compound, system, functional, remark, reduction in lattice thermal conductivity at 300 K [%], increase in inverse thermal conductivity at 300 K [m K/kW]
4H-SiC, "B_C center, 4H phase, carbon k position, q = -1, 1×10²⁶ defects/m³, orientation-averaged, no scattering by free electrons or holes", PBEsol (partly with r2SCAN force constants) + T-matrix and Boltzmann transport, the same calculation in r2SCAN missed its lab check on dopants that give free carriers; the defect's scattering is probably a little low; the change in the bonds probably reaches beyond the atoms calculated, 8.7, 0.23